Computed values

crystal; symmetry; case; theory; average DOS within approximately ±0.2 eV of the Fermi level [states/eV per atom]; mean carrier speed at the Fermi energy [10⁵ m/s]; elastic strain energy [meV atom⁻¹]; average in-plane normal stress (+ tensile, − compressive) [GPa]
Pt3Al; Pm-3m; +0.8% biaxial strain in the (110) plane; HISS+SOC; 0.471; 4.282; 2.255; 3.346